Calculated properties

Compound & Space group & System & Method & Remark & Electron affinity [eV] \\
\hline
Mo2SSe2Te & Cm & sheet, 4 layers & rVV10 & doubtful & 4.28 \\
thallium cobalt bismuth chloride (TlCoBiCl6) & P312, #149 & (11-20) surface, 10.0 Å thick film & HISS & - & 3.40 \\
InAlBSb3(010) surface & Cm, #8 & 4.2 Å thick film & LDA & - & 3.92 \\
AgBr3 & R-3m & (11-20) surface, 12.5 Å film & revTPSS & - & 5.57 \\